Simulation summary

Formula & Case & Functional & Remark & Result \\
\hline
clean (111) surface of copper & tris(acetylacetonato)ruthenium adsorbed, 1.48 nm² cell, gas at 10 Pa & transition-state theory on rev-vdW-DF2//r2SCAN+rVV10 & this method missed its lab check on desorption; a lower, reacted state exists & log10 of the equilibrium fractional coverage by the intact molecule, ignoring reactions (250 °C) -12.1 \\
clean (10-10) surface of ruthenium & MoCl5 adsorbed on a full inhibitor layer of (dimethylamino)trimethylsilane (bound by SiMe3(NMe2) → SiC5H14N* + ½ H2; 2.2 per nm²), 0.92 nm² cell, gas at 10 Pa & transition-state theory on optB88-vdW//r2SCAN+rVV10 & not checked against measurements; its electronic state is in doubt; r2SCAN+rVV10's magnetism here may be an artefact; with estimated vibrations & log10 of the equilibrium fractional coverage by the intact molecule, ignoring reactions (400 °C) 0.0 \\
amorphous HfO2 with 6.7 OH/nm² & HfCl4 adsorbed on a full inhibitor layer of pinacolborane (bound by HBpin + H* → BC6H12O2* + H2; 3.3 per nm²), less one molecule per cell,, 1.19 nm² cell, gas at 10 Pa & transition-state theory on rev-vdW-DF2//r2SCAN+rVV10 & not checked against measurements; it binds more strongly between the inhibitors; one patch of a glass that a learned potential made; with estimated vibrations & log10 of the equilibrium fractional coverage by the intact molecule, ignoring reactions (250 °C) -8.4 \\
clean TiN (100) facet & H2 adsorbed on a full inhibitor layer of butanal (bound by butanal → C4H7O* + ½ H2; 5.6 per nm²), 1.78 nm² cell, gas at 10 Pa & transition-state theory on rev-vdW-DF2//r2SCAN+rVV10 & r2SCAN+rVV10 missed its lab check on layers' densities and losses & log10 of the equilibrium fractional coverage by the intact molecule, ignoring reactions (250 °C) -10.4 \\
clean (110) surface of tungsten & MoOF4 adsorbed on a full inhibitor layer of aniline (bound by aniline → C6H6N* + ½ H2; 2.7 per nm²), 1.48 nm² cell, gas at 10 Pa & transition-state theory on r2SCAN+rVV10 & not checked against measurements; the inhibitors move aside, over an unknown barrier; with estimated vibrations & log10 of the equilibrium fractional coverage by the intact molecule, ignoring reactions (400 °C) 0.0 \\
amorphous Al2O3 with 7.2 OH/nm² & trimethylindium adsorbed on a full inhibitor layer of aniline (bound by aniline + OH* → C6H6N* + H2O; 4.5 per nm²), less one molecule per cell,, 1.11 nm² cell, gas at 10 Pa & transition-state theory on rev-vdW-DF2//r2SCAN+rVV10 & not checked against measurements; one patch of a glass that a learned potential made; the slab has a lower form; with estimated vibrations & log10 of the equilibrium fractional coverage by the intact molecule, ignoring reactions (250 °C) -7.3 \\
clean (111) surface of iridium & tetrakis(dimethylamido)hafnium adsorbed on a full inhibitor layer of (dimethylamino)trimethylsilane (bound by SiMe3(NMe2) → SiC5H14N* + ½ H2; 1.9 per nm²), less one molecule per cell,, 1.59 nm² cell, gas at 10 Pa & transition-state theory on r2SCAN+rVV10 & not checked against measurements; with estimated vibrations & log10 of the equilibrium fractional coverage by the intact molecule, ignoring reactions (250 °C) 0.0 \\
bare cubic TaN(100), distorted & pentakis(dimethylamido)tantalum adsorbed on a full inhibitor layer of aniline (bound by aniline → C6H6N* + ½ H2; 3.9 per nm²), less one molecule per cell,, 1.54 nm² cell, gas at 10 Pa & transition-state theory on r2SCAN+rVV10 & not checked against measurements; its electronic state is in doubt; the ideal slab's distortion is peculiar to this cell; with estimated vibrations & log10 of the equilibrium fractional coverage by the intact molecule, ignoring reactions (250 °C) -6.1 \\
amorphous SiO2 with 4.1 OH per nm² & hydridodimethylaluminium adsorbed on a full inhibitor layer of (dimethylamino)trimethylsilane (bound by SiMe3(NMe2) + H* → SiC3H9* + C2H7N; 2.8 per nm²), 1.45 nm² cell, gas at 10 Pa & transition-state theory on ωB97M-V//r2SCAN+rVV10 & not checked against measurements; one patch of a glass that a learned potential made; the slab has a lower form; with estimated vibrations & log10 of the equilibrium fractional coverage by the intact molecule, ignoring reactions (250 °C) -6.6 \\
a-Si3N4 surface bearing 4.3 NH2 groups and 4.3 NH groups per nm² & tricarbonyl(trimethylenemethane)ruthenium adsorbed on a full inhibitor layer of pinacolborane (bound by HBpin + H* → BC6H12O2* + H2; 1.7 per nm²), 1.16 nm² cell, gas at 10 Pa & transition-state theory on r2SCAN+rVV10 & not checked against measurements; one patch of a glass that a learned potential made; the slab has a lower form; with estimated vibrations & log10 of the equilibrium fractional coverage by the intact molecule, ignoring reactions (250 °C) -9.1 \\
Ru(0001) surface covered by disordered RuO2 with 3.8 OH/nm² (Ru native-oxide model) & H2 adsorbed on a full inhibitor layer of acetylacetone (enol) (bound by Hacac + OH* → C5H7O2* + H2O; 2.5 per nm²), 1.57 nm² cell, gas at 10 Pa & transition-state theory on r2SCAN+rVV10 & this method missed its lab check on layers' densities and losses; may be too slow, as its settled product isn't used; one patch of a glass that a learned potential made & log10 of the equilibrium fractional coverage by the intact molecule, ignoring reactions (250 °C) -7.6 \\
Mo(110)-(2×1)-O (0.5 ML, threefold hollow sites) & bis(cyclopentadienyl)ruthenium adsorbed, 1.12 nm² cell, gas at 10 Pa & transition-state theory on r2SCAN+rVV10 & not checked against measurements & log10 of the equilibrium fractional coverage by the intact molecule, ignoring reactions (250 °C) -5.0 \\